Q: What does G0W0 from r2SCAN, with spin-orbit coupling where it matters, averaged at 300 K, over all directions give for rhombohedral InSiTe3 (R-3) (start: r²SCAN, carriers: electrons)?
A: The mean effective mass of conduction electrons from one-shot GW is 0.40 mₑ.